Simulation summary

We ran r²SCAN on a small hole polaron in WN2 (tungsten dinitride) (space group #227) (remark: no self-trapped carrier was found) and found that its trapping energy is 0.00 eV.

We ran r²SCAN on a small hole polaron in K3Cd2SbO6 (space group #12) and found that its trapping energy is 0.38 eV, its level above valence band is 0.99 eV, its distortion energy is 0.61 eV and its hopping barrier is 0.06 eV.